Compound  Case  Method  Result
monoclinic Hf0.5Zr0.5O2, space group P21/c, doped with lutetium (6.25% of cation sites) and containing 1.56% compensating oxygen vacancies  Hf15Zr15Lu2O63 SQS supercell, one configuration, matched to the polar phase's (001) plane at +2% biaxial strain, own lowest-energy orientation  r2SCAN+rVV10  mean net Bader charge of Lu 2.20 e; mean net Bader charge of Hf 2.72 e; mean net Bader charge of Zr 2.68 e; mean net Bader charge of O -1.36 e
antipolar o-ZrO2 (Pbca) with 12.5% Lu cation substitution compensated by 3.12% vacancies on the O sublattice  stress-free, Zr28Lu4O62 SQS supercell, one configuration  r2SCAN+rVV10  mean net Bader charge of Lu 2.22 e; mean net Bader charge of Zr 2.68 e; mean net Bader charge of O -1.35 e
antipolar orthorhombic (Pbca) HfO2 with Lu on 6.25% of the cation sites and Ta on 6.25% of the cation sites  stress-free, one quasi-random Hf28Lu2Ta2O64 cell  r2SCAN+rVV10  mean net Bader charge of Lu 2.22 e; mean net Bader charge of Hf 2.73 e; mean net Bader charge of Ta 3.05 e; mean net Bader charge of O -1.36 e
Pbcn-phase HfO2 with Lu and Nb substituting 6.25% and 6.25% of the cations, respectively  stress-free, Hf28Lu2Nb2O64 SQS supercell, one configuration  r2SCAN+rVV10  mean net Bader charge of Lu 2.23 e; mean net Bader charge of Hf 2.74 e; mean net Bader charge of Nb 2.90 e; mean net Bader charge of O -1.36 e
antipolar orthorhombic (Pbca) HfO2 with Lu on 18.8% of the cation sites and compensating vacancies on 4.69% of the O sites  stress-free, one quasi-random Hf26Lu6O61 cell  r2SCAN+rVV10  mean net Bader charge of Lu 2.22 e; mean net Bader charge of Hf 2.72 e; mean net Bader charge of O -1.38 e